Calculated properties

tetragonal ScRuZn [I4mm] by DFT-r2SCAN → width of the hyperbolic frequency range 0.32 eV, mean ε2 over 800–2500 nm (interband only, no Drude term) 13